| Formula | Symmetry | Functional | Band gap by HSE06 with spin-orbit coupling [eV] |
|---|---|---|---|
| ZnBe2Te3 | Imm2 | HSE06 with spin-orbit coupling | 2.39 |